Calculations on W(C5H5)(CO)3H(s) (molecular solid, P21/c, 4 f.u. per primitive cell) with rev-vdW-DF2 (remark: this method missed its lab check on differences between like compounds) yield a ZPE correction to the sublimation energy of -2.6 kJ mol⁻¹.

Calculations on Si dangling bond with two N and one O back bonds near the Si(001)/Si2N2O interface (3.4 Å into the amorphous Si2N2O from interface 2, total charge 0, reaction: Si-H + H′2 → Si-H′ + HH′) with r²SCAN+rVV10 + transition-state theory with a kT/h prefactor (remark: one path at one site in one model; not checked against measurements) yield a log10 of the ZPE-corrected forward rate constant in s⁻¹ at 125 °C of -16.7, a log10 of the ZPE-corrected forward rate constant in s⁻¹ at 400 °C of -4.4, a log10(k_rev/s⁻¹) with zero-point energy correction at 125 °C of -16.8 and a log10(k_rev/s⁻¹) with zero-point energy correction at 400 °C of -4.4.

Calculations on an interstitial chlorine atom in W [Im-3m, #229] (lowest-energy site, Cl coordinated by 4 W, relative to gas-phase Cl2) with r²SCAN+rVV10 on rescaled r²SCAN geometries (remark: not checked against measurements) yield a solution energy E_sol excluding zero-point energy of 8.30 eV and a solution energy including r2SCAN zero-point energy of 8.37 eV.

With r²SCAN ΔSCF on r²SCAN+rVV10 geometries, we obtain for a surface Cu atom (bonded to 9 Cu, and to C of the adsorbate; level with the adsorbate-free surface's top heavy atom; one of 3 alike) beside reacted W(CO)6 (split into C5O5W (on Cu) and CO (on Cu)) on bare Cu(111) (coverage 1.14 per nm²) (remark: its lab check passed, but had no case like this; other products may be lower) a binding energy of the Cu 2p3/2 photoemission line (zero at the Fermi level, calibrated using one measured line) of 933.01 eV, a Cu 2p3/2 relative binding energy (substrate line set to zero) of 0.21 eV, a Cu 2p3/2 BE shift from the substrate line (initial-state part only) of 0.24 eV and a relaxation contribution to the Cu 2p3/2 chemical shift with respect to the substrate peak of -0.03 eV.

Calculations on adsorbed SiF4 on Ru(0001) with rev-vdW-DF2 (remark: this method missed its lab check on binding energies) yield a harmonic-oscillator adsorption free energy at 10 Pa, 200 °C of 0.86 eV, a harmonic-oscillator adsorption free energy at 10 Pa, 300 °C of 1.06 eV and a harmonic-oscillator adsorption free energy at 10 Pa, 400 °C of 1.27 eV.

With r²SCAN+rVV10 on r²SCAN geometries, we obtain for the recoil ejection of F from the surface of rearranged form of amorphous SiO2 with OH, then modified (added HF: 0.7 per nm²) (kick along the outward normal to the F atom, which has 1 F-Si bond to the surface and lies 1.47 Å below the highest atom, 1.45 nm² cell at 0 K) (remark: not checked against measurements; a learned potential made the glass) a vertical dissociation energy for removing a neutral fluorine atom at fixed geometry of 7.13 eV.

With r²SCAN+rVV10, we obtain for Ga,Sc-codoped m-Hf0.5Zr0.5O2 (P21/c), 6.25% Ga and 6.25% Sc per cation site, compensating V_O on 3.12% of O sites (zero stress, one Hf14Zr14Ga2Sc2O62 special quasirandom structure (SQS)) an effective coordination number of Ga of 5.2, an average bond length of Ga of 1.979 Å, an effective coordination number of Hf of 6.5, an average bond length of Hf of 2.117 Å, an effective coordination number of Zr of 6.6 and an average bond length of Zr of 2.134 Å.

Calculations on the Li + Mo system (two neutral atoms in free space) (spin treatment: unrestricted, state: lowest found) with scalar-relativistic MP2 (remark: unlike r2SCAN's) yield a net unpaired electron count at an internuclear distance of 0.5 Å of 1, a net unpaired electron count at an internuclear distance of 1.1 Å of 1 and a net unpaired electron count at an internuclear distance of 1.2 Å of 1.